DFT results

Compound; Case; Functional; Remark; Result
InGaZnO₄ in the amorphous state; "Ga atom (bonded to 5 O; 3.84 Å from the defect) at an O vacancy holding one H (charge +1; as H on metal; the missing O was bonded to 3 In and 1 Zn; nearest metals Zn at 1.8 Å, In at 2.1 Å, In at 2.4 Å, In at 2.5 Å and Ga at 3.6 Å)"; LAK on r2SCAN geometries; "such values missed their lab check; a learned potential made the glass; the sign means little, as η is near 1"; gallium-71 quadrupolar coupling C_Q 15.2 MHz
Ca-doped SrTiO₃ perovskite (4 Ca replacing Sr per 8 f.u.); one quasi-random cell, (110) film at +2% biaxial strain, space group P1, pseudocubic axes a ≤ b, single domain at 0 K and fixed strain; GGA-PBEsol; "the same calculation in r2SCAN+rVV10 missed its lab check; the perovskite cell's tilts and polarity may come from its cation order; for one orientation of the dopants; the field probably drives it into or near another form; the cell is polar, so this may be a frozen ferroelectric's response; omits the quantum motion that keeps real SrTiO3 non-polar"; "ΔD/(ε0 ΔE) normal to the film between E = ±1 MV/cm 112; P_ind normal to the film (E = 1 MV/cm, stiffer sense) 7.00 μC/cm2; stored energy density U (E = 1 MV/cm, out of plane, stiffer polarity) 3.35 J/cm³"
Al-doped SiGe (F-43m, 3.7×10²⁰ cm⁻³, 1.56% of Ge sites substituted); ordered alloy, neutral dopants in a periodic supercell, undoped r2SCAN lattice parameters, without SOC; TASK on r2SCAN geometries; not checked against measurements; "undoped-host L-valley offset EL − Ec 0.541 eV; L-valley energy shift with respect to the CB edge due to doping 0.001 eV"
the gas-phase reaction Sc(OtBu)3 → Sc(OH)(OtBu)2 + Me2C=CH2; -; PBE0-D3(BJ); not checked against measurements; "ΔH_298K for the reaction 74.1 kJ/mol; ΔrS(298 K, 1 bar) 174 J/(mol K)"